We ran DFT (LDA) on a sheet of BiTeI [P3m1] (3 layers) (remark: doubtful) and found that its ionization potential (IP) is 4.82 eV. When a neutral Ge-site vacancy in HfGeTe4 [#36] (36-atom supercell) is calculated with DFT-HSE06 (remark: doubtful), the M_tot per cell is 0.000 Bohr magnetons. When the (11-20) facet of wurtzite AlP [#186] (film 15.5 angstroms in thickness) is calculated with PET-OMAD-S+D3(BJ) (machine-learned potential), the surface energy σ is 1.22 J m⁻². We ran PBEsol0 on Ga2LuScO6 [#8] (remark: doubtful: it includes the strain energy of another functional's geometry) and found that its ΔH_mix relative to GaLuO3 (Cm) and GaScO3 (Cm) is -13.05 meV/atom. We ran SevenNet-0 (machine-learned potential) on the (100) facet of SnGeO4 [#65] (film 9.7 angstroms in thickness) and found that its surface energy σ is 1.02 J m⁻². We ran AM05 on the (010) facet of Pb2SnSe2Te [#44] (film 9.3 angstroms in thickness) (remark: doubtful: it includes the strain energy of another functional's geometry) and found that its surface energy σ is 0.22 J m⁻². We ran DFT-PBE on a neutral As-site vacancy in BaZnAsF [#129] (pure-element reservoirs, 32-atom supercell) (remark: doubtful: it includes the strain energy of another functional's geometry) and found that its defect formation energy is 3.04 eV. When wurtzite ZnO [#186] is calculated with DFT-PBEsol, the theoretical band gap is 0.72 eV. Experiment gives it a band gap of 3.37 eV (wurtzite, bulk).